compound  space group  case  functional  result
Ag2PbAsI  P3m1  +1.5% biaxial strain in the (0001) plane  SCAN  volume 28.0 Å³/atom
Cd3Zn2O5  No. 166  -  PBE  lattice constant a 3.236 Å; lattice constant c 40.12 Å; density 7.500 g/cm³; mean distance to the nearest neighbour 2.266 Å; shortest distance from Cd to its first shell of neighbours 2.354 Å; longest distance from Cd to its first shell of neighbours 2.370 Å
gamma-Sn3N4  -  -  PBEsol  electron effective mass 0.09 m_e
GeSi3O8  No. 143  -1.5% uniaxial strain along [1-100]  HSE06@PBE  calculated band gap 6.66 eV